First-principles data

bare Si(100) p(2×2) surface with tilted dimers, surface Si atom (bonded to 3 Si, and to Ti of the adsorbate; 0.3 Å below the adsorbate-free surface's top heavy atom; one of 2 alike) beside reacted TiI4 (split into I3Ti (on Si) and I (on Si)), coverage = 0.85/nm2 | r²SCAN+rVV10 (remark: other products may be lower) | shortest bond length Si-Si: 2.35 Å | longest bond length Si-Si: 2.41 Å | bond length Si-Ti (to the adsorbate): 2.46 Å